First-principles data

compound	space group	system	theory	remark	result
B3 C1 Zr4	P2/m	-	DFT (LDA)	-	D(E) averaged from about 0.2 eV below to about 0.2 eV above EF 0.434 states/eV per atom
CaAuSb	P63mc	+1.2% uniaxial strain along [1-100]	GAM	doubtful: this method may have relaxed the cell to another structure than the given one	D(E) averaged from about 0.2 eV below to about 0.2 eV above EF 0.109 states/eV per atom; strain-induced change in total energy 0.587 meV/atom; uniaxial stress σ (positive in tension) 0.682 GPa
P1 Rh3 Y1	I4mm	-	DFT (LDA)	-	D(E) averaged from about 0.2 eV below to about 0.2 eV above EF 0.534 states/eV per atom
Ag1 Mo1 Nb2 Ru4	P4/mmm	-	DFT (LDA)	-	D(E) averaged from about 0.2 eV below to about 0.2 eV above EF 0.800 states/eV per atom